According to LDA, Al3CuRh2W2 [P4mm] has a volume of 14.0 Å3/atom. According to r2SCAN, Ta2Rh3Au [Pm] has a volume of 15.6 Å3/atom. According to HSE06, InNiRhMg [F-43m] has a volume of 15.0 Å3/atom. According to r2SCAN, Mo2IrZn [P4/mmm] has a volume of 14.6 Å3/atom.